Simulation summary

Task: estimate the DFT (r2SCAN) result for an O atom (bonded to 3 In and 1 Zn; 3.20 Å from the defect) at interstitial H (charge -1; as H on metal; nearest metals In at 2.0 Å, In at 2.0 Å, Zn at 2.6 Å, Zn at 3.0 Å and Ga at 3.2 Å) in a-InGaZnO (In:Ga:Zn = 5:1:3) (remark: not checked against measurements; a learned potential made the glass; usually not the lowest form at this charge; without the cell's charged background, about 0.2 eV higher per unit of positive charge; with the core hole its sign may differ).
Answer: initial-state chemical shift of the O 1s binding energy from its mean in the defect-free film 0.40 eV and change in the atom's initial-state O 1s binding energy on introducing the defect -0.05 eV

Q: What does DFT (r2SCAN) give for an O atom (bonded to 2 In and 1 Zn; 3.62 Å from the defect) at interstitial H (charge +1; as a hydroxyl; nearest metals Ga at 2.3 Å, Zn at 2.3 Å, Zn at 2.7 Å, Ga at 2.8 Å and In at 3.0 Å) in a-InGaZnO4 (low density, 5.53 g/cc) (remark: not checked against measurements; a learned potential made the glass; without the cell's charged background, about 0.2 eV higher per unit of positive charge; with the core hole its sign may differ)?
A: The initial-state chemical shift of the O 1s binding energy from its mean in the defect-free film is -0.03 eV and the change in the atom's initial-state O 1s binding energy on introducing the defect is 0.49 eV.